r2SCAN meta-GGA run on amorphous In-Ga oxide (In:Ga = 1:5), Ga atom (bonded to 4 O; to 5 O without the defect; 2.30 Å from the defect) at an O vacancy (charge 0; the missing O was bonded to 3 Ga; nearest metals Ga at 1.5 Å, Ga at 1.6 Å, Ga at 2.3 Å, In at 3.5 Å and Ga at 3.7 Å) (remark: such values missed their lab check; a learned potential made the glass) finished: C_Q (e²qQ/h) of ⁷¹Ga = 23.6 MHz, electric-field-gradient (EFG) asymmetry η = 0.64
LAK on r²SCAN geometries run on amorphous Ga-Zn oxide (Ga:Zn = 2:1), Ga atom (bonded to 5 O; to 4 O without the defect; 3.58 Å from the defect) at an O vacancy (charge +2; the missing O was bonded to 2 Ga and 1 Zn; nearest metals Ga at 1.9 Å, Ga at 2.2 Å, Zn at 2.5 Å, Ga at 3.4 Å and Ga at 3.5 Å) (remark: such values missed their lab check; a learned potential made the glass) finished: C_Q (e²qQ/h) of ⁷¹Ga = -16.2 MHz
r2SCAN meta-GGA run on amorphous In-Ga oxide (In:Ga = 1:2), Ga atom (bonded to 6 O; 3.85 Å from the defect) at an O vacancy holding one H (charge -1; as H on metal; the missing O was bonded to 2 In and 1 Ga; nearest metals In at 1.6 Å, Ga at 1.8 Å, In at 2.5 Å, Ga at 3.1 Å and Ga at 3.3 Å) (remark: such values missed their lab check; a learned potential made the glass; metals trap two of the electrons, and in HSE06 such forms are almost never as stable as charge +1) finished: C_Q (e²qQ/h) of ⁷¹Ga = 15.6 MHz, electric-field-gradient (EFG) asymmetry η = 0.40
r2SCAN meta-GGA run on amorphous GaZnO_x (Ga/Zn = 1/1), Ga atom (bonded to 4 O; 3.22 Å from the defect) at interstitial H (charge -1; as H on metal; nearest metals Zn at 1.6 Å, Zn at 2.0 Å, Zn at 3.2 Å, Ga at 3.2 Å and Zn at 3.5 Å) (remark: such values missed their lab check; a learned potential made the glass; usually not the lowest form at this charge; the sign means little, as η is near 1) finished: C_Q (e²qQ/h) of ⁷¹Ga = 17.6 MHz, electric-field-gradient (EFG) asymmetry η = 0.99